First-principles data

formula	case	functional	remark	¹⁷O quadrupolar coupling constant C_Q [MHz]
InGaZnO4 (amorphous, quench rate = 3 K/ps)	O atom (bonded to 1 In, 1 Ga and 2 Zn; 3.78 Å from the defect) at interstitial H (charge +1; as a hydroxyl; nearest metals Zn at 2.3 Å, Ga at 2.4 Å, In at 2.5 Å, In at 2.8 Å and Zn at 3.0 Å)	HSE06 on r²SCAN geometries	such values missed their lab check; a learned potential made the glass; includes a lasting rearrangement of the glass	-2.69